First-principles data

With r²SCAN, we obtain for Nb substituting for Ir in Sr4IrO6 (R-3c) (1 in 4) a net spin moment of the cell of 2 μB and a largest spin moment on one atom of 0.534 μB.

Calculations on Ti5Co3Al2 (P4/mmm) with GGA-PBEsol (remark: doubtful: it relaxed to a cell whose proportions differ from the given one's by over 8%) yield a bulk modulus of 144 GPa.

With DD-RSH-CAM, we obtain for O replacing Cl in RbGeF2Cl (P21/m) (1 in every 6 substituted) a theoretical gap between filled and empty levels of 4.149 eV, a net spin moment of the cell of 1 μB and a largest spin moment on one atom of 0.196 μB.

Calculations on CaLaPd4Ga2 (P-6m2) with HSE (remark: doubtful: it includes the strain energy of another functional's geometry) yield an energy of formation of -0.93 eV per atom.

With r2SCAN+rVV10, we obtain for S replacing Br (4-fold site) in TlSnBr3 (Cmcm) (1 in every 18 substituted) (remark: doubtful) a substitution energy of 1.33 eV.

Calculations on the (11-20) surface of Sn2Ge3C (P3m1) (7.9 Å film) with r²SCAN yield an ionization potential of 4.47 eV.

With HISS, we obtain for YPt5Al2 (I4/mmm) a theoretical band gap of 0.00 eV.

Calculations on the (001) surface of ThPo2Br2 (C2/m) (film thickness 20.2 Å) with GGA-PBEsol yield a work function of 4.78 eV.

With HSE, we obtain for Au substituting for Ni in TiNiAg (I4mm) (1 in 9) a density of states within about 0.4 eV of the Fermi level of 0.296 states/eV per atom.

With MACE-MPA-0 (machine-learned potential), we obtain for the (001) surface of V2RhPd2 (I4/mmm) (film thickness 9.4 Å) a surface energy of 1.27 J/m².

With LDA, we obtain for a slab cut parallel to the (100) plane of Sc2Te (approximately 8 Å thick) a density of states within about 0.2 eV of the Fermi level of 1.427 states/eV per atom.

Calculations on the (100) surface of NiAlNO (P4/nmm) (film thickness 3.5 Å) with GGA-PBEsol yield an ionization potential of 4.86 eV.

Calculations on the (110) surface of Sc4AgZn (P4/mmm) (9.2 Å film) with mBEEF yield a density of states within about 0.2 eV of the Fermi level of 1.210 states/eV per atom.

With GGA-PBEsol, we obtain for V3Ni2 (I4/mmm) a volume of 11.7 Å³ per atom.

With GGA-PBEsol, we obtain for the (001) surface of HfVO4 (P21/c) (14.6 Å film) a net moment of 0.17 μB per atom.

With PET-OMat-S (machine-learned potential), we obtain for V2FeS4 (Pm) an energy of formation of -0.79 eV per atom.

Calculations on a slab cut parallel to the (100) plane of HgTlCl (thickness: approx. 9 Å, indexing: ordered cell, substitution: I for outermost Cl) with r²SCAN yield an electron affinity of 3.80 eV.

With LDA, we obtain for the (001) surface of YSeO3F (P21/c) (film thickness 10.6 Å) an electron affinity of 3.70 eV.

With r²SCAN, we obtain for a neutral H interstitial defect in Ga3AlAs2Sb2 (P1) (32 atoms/cell) (remark: doubtful: the moment doesn't fit the electron count, so bands are partly filled on this k-mesh) a net spin moment of the cell of 0.667 μB and a largest spin moment on one atom of 0.049 μB.

With GGA-PBEsol, we obtain for Ru3Rh2CoAl6 (Immm) a lowest optical phonon at the zone centre (negative if imaginary) of 138.0 cm⁻¹.

Calculations on MgCdSe2 (Pmc21) with HSE yield a theoretical widest gap near the Fermi level of 2.545 eV and a theoretical gap between filled and empty levels of 2.545 eV.

With r²SCAN, we obtain for SrCa2Au3 (P4/mmm) a theoretical band gap of 0.00 eV.

Calculations on a sheet of ZrSn2Se6 (R-3) (3 layers) with rVV10 (remark: doubtful: the cells may differ in a second way, such as a distortion that only some of them made, so their differences needn't come from the stated change) yield an electron affinity of 5.95 eV.

Calculations on the (100) surface of HfCoSi (P4/nmm) (5.5 Å film) with r²SCAN yield a density of states within about 0.2 eV of the Fermi level of 0.933 states/eV per atom.